Computed values

transition-state theory on optB88-vdW//r2SCAN+rVV10 gives the reaction [C2H3O2]* + HfCl4 → Cl* + [C2H3O2]HfCl3 at a full inhibitor layer of acetic acid (bound by AcOH + OH* → C2H3O2* + H2O; 3.4 per nm²), less one molecule per cell, on amorphous SiO2 film surface with an areal OH density of 4.1/nm² (1.45 nm² slab cell, gas phase at 10 Pa) (remark: not checked against measurements; one patch of a glass that a learned potential made; the slab has a lower form; with estimated vibrations) a log10 of the net rate per site in s⁻¹, ignoring competing reactions (150 °C) of -3.8, a log10 of the net rate per site in s⁻¹, ignoring competing reactions (250 °C) of -2.1 and a log10 of the net rate per site in s⁻¹, ignoring competing reactions (350 °C) of -1.9.